Computed values

We ran RPBE on the Li vacancy on Al/Li-terminated L12 Al3Li(110) (top atoms shifted to the lowest form found in the cut's own cell) (remark: the same calculation in r2SCAN missed its lab check on pure metals' adatoms; this form of the face wouldn't be stable in equilibrium) and found that its migration barrier along [001] is 0.38 eV and its effective diffusion barrier along [001], formation energy plus migration barrier, stoichiometric crystal at 300 °C is 0.84 eV. We ran r2SCAN-D4//ωB97X-D3(BJ) on the abstraction reaction SiH₂(CH₃)₂ + OH → SiH(CH₃)₂ + H₂O in the gas phase and found that its Δ_rH(298 K) is -104.5 kJ/mol. When gaseous SeH(NEtMe) (name: (ethylmethylamido)hydridoselenium) is calculated with ωB97M-V without VV10//ωB97X-D3(BJ), the μ is 1.33 D. When the reaction O(surface) + Br2(g) → 2 Br(surface) + 1/2 O2(g) on initially adsorbate-free β-Ga₂O₃(010) surface in a rearranged configuration, with O atoms replaced at an areal density of 0.7 nm⁻², each by 2 Br (cell area 1.37 nm²) is calculated with rev-vdW-DF2//r2SCAN+rVV10 (remark: not checked against measurements; a rebuilt layer, which a real surface needn't reach), the mean energy of reaction for building up this coverage from zero is -1.40 eV. When the Langmuir–Hinshelwood step Al(N(CH₃)₂)* + H* → Al* + HN(CH₃)₂* on NiAl(110) (Al/Ni termination) is calculated with optB88-vdW//rev-vdW-DF2 (remark: this method puts whole depositions too far uphill), the ΔE_rxn (species adsorbed separately) is 0.58 eV. We ran HSE06-D3(BJ)//r2SCAN+rVV10 on the etch step (*Si)2(*SiF)GeF + F2(g) → (*Si)(*SiF)GeF2 + *SiF (F2 breaking the Ge-Si back bond; Ge in place of the reacting Si atom) on F-terminated Si(100)-(2×1), one F per dimer atom (cell area 1.18 nm²) (remark: not checked against measurements) and found that its energy change from the separated reactants to the product is -6.08 eV. When the reaction In-O + H2O → In-OH + H-O of one molecule with one In-O bond in amorphous In₂O₃ network (at one 2.07 Å bond selected for low transition-state and product energies, attacked In coordinated by 5 O, leaving O by 3 In, In–O–In angles of 90° and 143° to the breaking bond) is calculated with rev-vdW-DF2 on r2SCAN+rVV10 geometries (remark: barely checked against measurements; a learned potential made the glass; other bonds change too; probably about 0.2 eV too low, to judge by coupled cluster on molecules; the search is unsure in glasses with a metal; the attacked bond doesn't fully break; a higher saddle may lie on the way), the saddle-point energy (isolated molecule + pristine glass taken as zero) is 0.58 eV. When adsorbed N(CH₃)₂ on the Al/Ir-terminated (110) surface of IrAl (A = 1.02 nm²) is calculated with r2SCAN+rVV10//rev-vdW-DF2 (remark: not checked against measurements; the surface itself rearranges; a forced packing, past saturation), the mean formation energy per adsorbate at 6.8 per nm², referenced to CH₄(g), NH₃(g) and H₂(g) is 2.67 eV and the mean formation energy per adsorbate at 7.8 per nm², referenced to CH₄(g), NH₃(g) and H₂(g) is 3.30 eV. We ran r2SCAN+rVV10 on a gain peak (mostly the rock of CH3 bonded to N; the 2nd highest in wavenumber of 3 such) in the infrared difference spectrum (after less before, reacting groups only, field normal to the surface, 20 cm-1 line width) of the step Hf(NEtMe)4 → Hf(NEtMe)3* + NEtMe* on bare α-quartz SiO2(0001), closed by siloxane bridges (simulation cell of 1.4 nm²) (remark: such values missed their lab check in r2SCAN+rVV10; the product may have lower forms) and found that its harmonic frequency ω is 1125 1/cm. When [Ru(C₂H₈N₂)(OH)(H₂O)₃]²⁺(aq) (octahedral, doublet, ligand bound by 2 amine N; ligand, in any protonation state: ethylenediamine) is calculated with B3LYP-D4/C-PCM with no outer waters, the distance from the Ru center to the coordinated amine nitrogen is 2.077 Å, the Ru–O distance to the hydroxido ligand is 1.927 Å, the shortest Ru–OH2 bond length is 2.121 Å and the largest Ru–O_w bond distance is 2.159 Å. We ran r2SCAN+rVV10 on interstitial F at the coincidence interface of Si-terminated CoSi2(111) with two sheets of graphene (most stable interstitial site, one solute atom per 1.10 nm², matched at 3:7 surface cells, rotated by 10.9°, graphene strained by 0.1% and 0.1%) (remark: not checked against measurements; an idealized interface, with no sites tried inside the graphene) and found that its segregation energy relative to an interstitial site in bulk CoSi₂ (negative = favourable) is -3.92 eV. When an In atom (bonded to 6 O at 2.14 to 2.28 Å) in amorphous In-Ga-Zn oxide (In:Ga:Zn = 2:1:1) (defect-free, quenched sample 3) is calculated with LAK on r2SCAN geometries (remark: such values missed their lab check, which had only other elements; a learned potential made the glass), the ¹¹⁵In NMR quadrupolar coupling parameter C_Q is 171 MHz. We ran r2SCAN+rVV10 on the reaction HfCp2Cl2 → Hf(C5H5)2Cl* + Cl* (HfCp2Cl2 = dichlorobis(cyclopentadienyl)hafnium) on clean Ru(0001) surface (supercell area of 1.01 nm²) (remark: this method missed its lab check on barriers; a higher saddle may lie on the way; other bonds change too) and found that its TS energy relative to separated reactants is -2.25 eV and its largest local barrier along the path, from an on-path minimum is 0.02 eV. We ran r2SCAN-D4//ωB97X-D3(BJ) on the gas-phase dissociative ionization e⁻ + GaMe2Cl → GaMeCl⁺ + CH3 + 2 e⁻ (remark: not checked against measurements) and found that its E_th (thermochemical, 0 K) is 10.03 eV. We ran PBEsol on wurtzite AlN with 41.7% In on the cation sublattice (zero stress, single Al₂₈In₂₀N₄₈ SQS, homogeneous polarization switching via the nonpolar h-BN-like phase) (remark: the same calculation in r2SCAN+rVV10 missed its lab check; real films switch at far lower fields) and found that its intrinsic coercive field for forward switching, from the steepest slope of the energy path is 32.9 MV/cm and its intrinsic coercive field from max. dE/dP along the path, backward switching is 33.6 MV/cm. We ran PBEsol on Ru replacing Ti at the (011) twin boundary of C54-type TiSi₂ (0.88 solute atoms per nm², axes named a < b < c) (remark: not checked against measurements; the solute's site lies off the boundary plane) and found that its energy of segregation from the same kind of site in bulk TiSi₂ to the most stable site (negative if bound) is 0.09 eV.